{"compound": "PaSe2Cl", "space_group": "P21/m, no. 11", "method": "optB86b-vdW", "density [g/cm³]": 6.76}